a-InGaZnO (In:Ga:Zn = 1:1:2), Zn atom (bonded to 4 O at 1.92 to 2.15 Å), quenched sample no. 6, free of defects by LAK on r2SCAN geometries (remark: such values missed their lab check; a learned potential made the glass) -> quadrupole coupling C_Q of ⁶⁷Zn -23.1 MHz
InGaZnO4 in the amorphous phase, Ga atom (bonded to 5 O; 3.28 Å from the defect) at an O vacancy holding one H (charge -1; as H on metal; the missing O was bonded to 3 In and 1 Zn; nearest metals Zn at 1.5 Å, Zn at 1.7 Å, Zn at 1.8 Å, Zn at 2.4 Å and Zn at 3.2 Å) by LAK on r2SCAN geometries (remark: such values missed their lab check; a learned potential made the glass; metals trap two of the electrons, and in HSE06 such forms are almost never as stable as charge +1; includes a lasting rearrangement of the glass) -> quadrupole coupling C_Q of ⁷¹Ga -19.3 MHz
amorphous oxide of Ga and Zn in the atomic ratio 1:2, Zn atom (neighbours O at 1.93, 1.95, 2.00 and 2.09 Å; nearest metal Zn at 2.91 Å; 2.7 Å from the defect) at interstitial H (charge 0; as H on metal; nearest metals Zn at 1.6 Å, Zn at 1.7 Å, Ga at 2.6 Å, Zn at 2.7 Å and Zn at 2.9 Å) by HSE06 on r2SCAN geometries (remark: a learned potential made the glass; the structure isn't a minimum in HSE06; the isotropic part lacks core polarization; this form is never the stable one in HSE06) -> isotropic ⁶⁷Zn hyperfine coupling -14.0 MHz, principal ⁶⁷Zn hyperfine value (smallest in size) -13.3 MHz, principal ⁶⁷Zn hyperfine value (middle in size) -13.5 MHz, principal ⁶⁷Zn hyperfine value (largest in size) -15.3 MHz
thermal ALD growth of Rh on Rh(111) from alternating pulses of [Rh(Me-amd)(CO)2] and N2H4, doses: 10 Pa for 2 s then 100 Pa for 10 s, with 5 s purges, Me-amd: N,N'-dimethylacetamidinate by a mean-field microkinetic model on r2SCAN+rVV10//rev-vdW-DF2 (worse than guessing on published processes) (remark: this model missed its lab check; the model has no sink for the precursor's carbon, so any that stays limits growth; the slab's lower magnetic state isn't used; no growth of Rh, with solid C favoured; that may be false, as this functional puts deposition too far uphill) -> net Rh growth per cycle (200 °C) 0.00 atoms/nm²
a-InGaZnO (In:Ga:Zn = 3:2:1), In atom (neighbours O at 2.09, 2.13, 2.15, 2.18 and 2.19 Å; nearest metal In at 3.24 Å; 2.34 Å from the defect) at an O vacancy (charge +1; the missing O was bonded to 3 In; nearest metals In at 2.1 Å, In at 2.2 Å, In at 2.3 Å, Ga at 3.0 Å and Ga at 3.4 Å) by LAK on r2SCAN geometries (remark: a learned potential made the glass; it may ionize in a larger cell; this form is never the stable one in HSE06) -> net s spin on the atom (in its PAW sphere) 0.005 electrons, net p spin on the atom (in its PAW sphere) 0.004 electrons, net d spin on the atom (in its PAW sphere) 0.004 electrons
RbCu4Se3 [P4/mmm], r2SCAN structure by r2SCAN + Boltzmann transport with a constant relaxation time (remark: this method missed its lab check on Hall coefficients for a constant mean free path; so anisotropic that a polycrystal's value can lie far from the mean) -> ordinary weak-field Hall coefficient at 295 K (negative if electron-like) (field along a) 12.0 ×10⁻¹⁰ m³/C, ordinary weak-field Hall coefficient at 295 K (negative if electron-like) (field along c) 3.30 ×10⁻¹⁰ m³/C, ordinary weak-field Hall coefficient at 295 K (negative if electron-like) (averaged over directions) 9.11 ×10⁻¹⁰ m³/C
gas-phase dissociative ionization e⁻ + Ru(dmae) → Ru + dmae⁺ (rearranged) + 2 e⁻, dmae: 2-dimethylaminoethoxo by PBE0-D3(BJ)//ωB97X-D3(BJ) (remark: not checked against measurements; a ground state's spin is unsure; an atom's spin-orbit lowering may be too small) -> thermochemical threshold energy at 0 K 7.98 eV
gaseous OsBr, name: osmium monobromide by binary-encounter-Bethe (BEB) theory on Hartree-Fock orbitals with an ωB97M-V threshold (remark: not checked against measurements; its ionization threshold is unsure; Hartree-Fock's electronic state may differ from DFT's) -> total electron-impact ionization cross section at 10 eV 0.221 Å², total electron-impact ionization cross section at 12 eV 1.01 Å², total electron-impact ionization cross section at 15 eV 2.73 Å², total electron-impact ionization cross section at 20 eV 5.26 Å², total electron-impact ionization cross section at 30 eV 8.09 Å², total electron-impact ionization cross section at 50 eV 9.92 Å²
amorphous oxide of In and Zn in the atomic ratio 2:1, O atom (bonded to 2 In and 1 Zn at 1.91 to 2.12 Å), quenched sample no. 1, free of defects by LAK on r2SCAN geometries (remark: such values missed their lab check; a learned potential made the glass) -> quadrupole coupling C_Q of ¹⁷O 4.19 MHz
gas-phase dissociation InHMeCl⁻ → InMeCl⁻ + H by ωB97M-V//ωB97X-D3(BJ) (remark: not checked against measurements) -> dissociation energy at 0 K 1.74 eV
BHOC(CH3)(CHC(CH3)(O))(ads) → BOC(CH3)(CHC(CH3)(O))(ads) + H(ads) on Mo(110) by rev-vdW-DF2 (remark: not checked against measurements) -> reaction energy (each species adsorbed separately) 0.06 eV
alpha-quartz silicon dioxide [P3_221], defect pair of substitutional S on the O site and a Si vacancy defect (S_{O}–Vac_{Si}), charge +2, atom: O with 1 S at 1.57 Å and 1 Si at 1.71 Å, 1.5 Å from the defect by r²SCAN -> Bader charge of O (ground state) -1.39 e, change in the Bader charge of O (from the perfect crystal) 0.23 e
Ga-substituted Si3Ge (P-4m2, 6.25% of Ge atoms replaced, dopant density 7.5×10²⁰ cm⁻³), ordered alloy, periodic dopants in charge state q = 0, undoped lattice parameters from r2SCAN, w/o SOC by TASK on r2SCAN geometries (remark: not checked against measurements) -> Fermi level below the valence band edge 0.308 eV, Fermi level below the conduction band edge 1.022 eV
tetragonal copper dialuminide [I4/mcm], V_Cu–N complex by PBEsol on rescaled r2SCAN geometries (remark: not checked against measurements) -> log10 of the vacancies per host atom needed to trap half of the N (100 °C) -4.0, log10 of the vacancies per host atom needed to trap half of the N (400 °C) -2.7, log10 of the vacancies per host atom needed to trap half of the N (800 °C) -2.1
breaking of the Ge-O bond in a cluster model of GeO2, Ge(OGeH3)(OH)2-OGeH3, by aqueous H2O2 along a pathway that preserves the latter's O-O bond, 3 additional explicit H₂O, etchant at 1 mol L⁻¹, associative reaction path by ωB97M-V/SMD//B3LYP-D4 (remark: this method missed its lab check) -> electronic energy of the reactant complex relative to the separated reactants -50.0 kJ/mol, electronic energy of the first transition state relative to the separated reactants (Ge-O forms and 3 H transfers) 11.5 kJ/mol, electronic energy of the first intermediate relative to the separated reactants (adduct) -27.0 kJ/mol, electronic energy of the second intermediate relative to the separated reactants (adduct) -30.9 kJ/mol, electronic energy of the second transition state relative to the separated reactants (Ge-O breaks) -20.6 kJ/mol, electronic energy of the product complex relative to the separated reactants -23.0 kJ/mol
gaseous YH(OMe), name: hydrido(methoxo)yttrium by ωB97M-V//ωB97X-D3(BJ) (remark: not checked against measurements) -> adiabatic electron affinity 0.78 eV